Computed values

| Crystal | Case | Theory | Remark | Result |
|---|---|---|---|---|
| α-cristobalite SiO2(101) with a single-silanol surface concentration of 4.9 × 10¹⁴ cm⁻² | reaction O-H* + BF3 → O-BF2* + HF (first ligand exchange), 1.63 nm² cell | transition-state theory on r2SCAN+rVV10 | this method missed its lab check on barriers | log10 of the rate constant (s⁻¹) for reaction from the adsorbed state at 300 °C 6.9; log10 of the rate constant (s⁻¹) for reaction from the adsorbed state at 400 °C 7.7 |
| amorphous Si3N4 surface terminated with 4.3 NH2 and 4.3 NH per nm² | etch step (*N)SiF3 + HF(g) + H2O(g) → *NH + H2O(g) + SiF4(g) (HF breaking the last Si-N back bond, with H2O as the proton's relay; once the site has reacted with 2 HF), at the Si that starts bonded to F at 1.58, F at 1.58, F at 1.58 and N at 1.67 Å, whose 1.67 Å bond breaks, 1.16 nm² cell | transition-state theory on r2SCAN+rVV10 | this method missed its lab check on barriers; a proton is already shared or passed in the adsorbed state; its edge-sharing tetrahedra may be unusually reactive; one patch of a glass that a learned potential made; one site of one small amorphous model; the surface is metastable, as it has a lower form | log10 of the rate constant in s⁻¹ for reaction from the adsorbed state at 25 °C -10.7; log10 of the rate constant in s⁻¹ for reaction from the adsorbed state at 250 °C -1.2; log10 of the rate constant in s⁻¹ for reaction from the adsorbed state at 600 °C 3.9 |